Q: What does DFT-PBEsol give for LiBeP (lithium beryllium phosphide) in No. 129 (element: P)?
A: The average absolute chemical shielding of phosphorus-31 is 727 ppm and the spread of ³¹P magnetic shielding constants among crystallographic sites is 0 ppm.